First-principles data

DFT (r2SCAN) gives Zr on C's site in Si2CN4 (Aea2) (remark: this charge state isn't settled) a Bader charge on Zr for defect charge state q = -1 of 2.26 e, a Bader charge on Zr for defect charge state q = -2 of 2.22 e and a Bader charge on Zr for defect charge state q = -4 of 2.20 e. DFT (r2SCAN) gives F trapped at a vacancy of Ta in Ta2C (P-3m1) (F next to 3 Ta, including the vacancy's formation, F taken from HF with release of H2, removed Ta referred to the pure element) (remark: not checked against measurements) an energy of solution ΔE_sol (ZPE not included) of 4.39 eV and a zero-point-corrected energy of solution ΔE_sol of 4.34 eV. rev-vdW-DF2 gives Co_5 on clean Si(100)-p(2×2) with buckled dimers (most stable cluster geometry obtained, surface reaction not included) (remark: the same calculation in r2SCAN+rVV10 missed its lab check; an atom lies within the surface; may include a change of the surface itself; the intact adatom is only metastable; rests on an intact structure that is metastable against reacting with the surface) an adatom detachment energy (one atom, final state an isolated adatom) of 0.07 eV. PBEsol on HSE06 geometries gives the Li(Ga)-Si(Ga) complex in monoclinic gallium oxide (charge +1, spin 1, on the Ga site with 4 O at a mean 1.84 Å and the Ga site with 4 O at a mean 1.84 Å, about C1 symmetry, nucleus: Ga with 4 O at 1.82 to 1.90 Å, 3.52 Å from the atom with the most spin) a C_Q(⁶⁹Ga) of -20.9 MHz and an atomic spin population (Voronoi partitioning) of -0.004 electrons. harmonic transition-state theory on RPBE//rev-vdW-DF2 gives the reaction Ru(hfac)2(CO)2* → Ru(CF3C(O)CC(CF3)O)(hfac)(CO)2* + H* on Ru(0001) precovered with 23.9 B per nm² (1.59 nm² cell, hfac: hexafluoroacetylacetonate) (remark: the barrier may be too high, as the path starts above the reactants' lowest state; the search may have missed a lower arrangement of the layer; may be too fast, as any rise to the separated fragments isn't counted) a log10 of the reactive uptake coefficient per gas-surface collision at T = 300 °C of -26.5. LC-ωPBE-D3(BJ)/SMD//B3LYP-D4 gives the aqueous oxidation of the Ge-Si bond of Ge(OH)2F-SiH3 (a cluster model of SiGe) by HO2⁻ (3 further explicit waters, etchant at 1 mol/L, multistep oxidation) (remark: this method missed its lab check; the change with temperature is unreliable; another path, with a much lower barrier, may be taken instead; ωB97M-V's barriers for Ge and SiGe are far above those from measured etch rates) a log10 of the pseudo-first-order Eyring rate constant per bond in s⁻¹ at 80 °C and 1 mol/L etchant of 5.3. r2SCAN+rVV10 predicts that a metal-ferroelectric-metal stack of (111)-oriented Pca2_1 Hf0.5Zr0.5O2 and Rh(111) electrodes at zero bias (6 cation planes thick, ordered alloy, fcc Rh strained to fit the film, abrupt single-domain model, polarization counted from cubic fluorite, with 1/2 H added for each outermost cation at its top interface, polarized away from the top interface, at the interface that the polarization points toward) (remark: not checked against measurements) has a N_contacts/A for Hf(film)–Rh(electrode) of 13.3 per nm², a shortest distance from a film hafnium atom to an electrode rhodium atom of 2.90 Å and an interatomic distance averaged over Hf(film)···Rh(electrode) contacts of 3.25 Å. DFT (r2SCAN) predicts that an added Ag atom in cobalt disilicide (Fm-3m, cubic) (Co-site kick-out, with the displaced Co kept in the cell) (remark: not checked against measurements) has a formation energy above that of the most favorable Ag site, at the Co-rich extreme where the formation energy of a native defect falls to zero of 0.13 eV, a formation energy above that of the most favorable Ag site, at the Si-rich extreme where the formation energy of a native defect falls to zero of 1.07 eV and a formation energy relative to the most stable Ag site, at the midpoint of the chemical potential range of 0.60 eV. spin-polarized r2SCAN+rVV10 on geometries relaxed without spin predicts that an orthorhombic (Pca2_1) ZrO2(001) ferroelectric capacitor with W(110) electrodes at zero bias (8 cation planes thick, bcc W strained to fit the film, abrupt single-domain model, polarization counted from cubic fluorite, with 1 O removed for each outermost cation at its top interface, polarized away from the top interface) (remark: not checked against measurements; includes any change in the interface's reconstruction) has an uncorrected reaction energy for oxygen loss from the stoichiometric interface, referred to O2 at 0 K of 4.46 eV per O removed. harmonic transition-state theory on rev-vdW-DF2 predicts that the reaction Ni(acac)2* → Ni(CH3C(O)CHC(CH2)O)(acac)* + H* on Ni/Si-terminated NiSi(111) precovered with 3.9 I per nm² (1.54 nm² cell, acac: acetylacetonate) (remark: this method missed its lab check on clean surfaces' barriers; may be too fast, as any rise to the separated fragments isn't counted) has a log10 of the rate constant of the forward reaction in s⁻¹ at 200 °C of -1.4, a log10 of the rate constant of the forward reaction in s⁻¹ at 300 °C of 1.2, a log10 of the rate constant of the forward reaction in s⁻¹ at 400 °C of 3.1 and a common logarithm of the reaction probability per surface collision from the gas phase at 300 °C, layer blocking not included of -2.3. HISS gives missing O atom with 2 H atoms added, near the boundary of monoclinic HfO2(001) on amorphous SiO2 (5.9 Å from interface 1, on the monoclinic HfO2 side) (remark: one site in one model; a metastable level in HSE06; an unsure charge correction; its depth differs with its charge; the same calculation in HSE06 missed its lab check) a Fermi level above the monoclinic HfO2 VBM at which charge states -3 and -4 have equal formation energy of 6.38 eV. PBEsol on HSE06 geometries gives Nb on Zr's site next to interstitial O in monoclinic ZrO2 (P21/c) (charge -2, spin 1/2, about C1 symmetry, nucleus: Nb with 8 O at 2.04 to 2.39 Å, part of the defect and with the most spin) an atomic spin population (Voronoi partitioning) of 0.667 electrons.